At the r2SCAN level, Mo$_{6}$InS$_{8}$ Chevrel phase shows an In-5s N(E$_{F}$) per eV per In atom of 0.11, an In-5p N(E$_{F}$) per eV per In atom of 0.063, a Mo-4d N(E$_{F}$) per eV per Mo atom of 0.81 and a S-3p N(E$_{F}$) per eV per S atom of 0.24.
At the r2SCAN level, Ru$_{5}$V$_{7}$ [Cmmm] shows a V-3d N(E$_{F}$) per eV per V atom of 1.12 and a Ru-4d N(E$_{F}$) per eV per Ru atom of 0.43.
At the r2SCAN level, BiAc$_{2}$HO [I-4m2] shows an Ac-6d N(E$_{F}$) per eV per Ac atom of 0.030, an Ac-5f N(E$_{F}$) per eV per Ac atom of 0.007, a Bi-6s N(E$_{F}$) per eV per Bi atom of 0.00, a Bi-6p N(E$_{F}$) per eV per Bi atom of 0.093, an O-2p N(E$_{F}$) per eV per O atom of 0.004 and a H-1s N(E$_{F}$) per eV per H atom of 0.00.
According to r2SCAN, Pd$_{3}$EuS$_{4}$ [Pm-3n] has a Eu-5d N(E$_{F}$) per eV per Eu atom of 0.039, a Eu-4f N(E$_{F}$) per eV per Eu atom of 3.04, a Pd-4d N(E$_{F}$) per eV per Pd atom of 0.26 and a S-3p N(E$_{F}$) per eV per S atom of 0.25.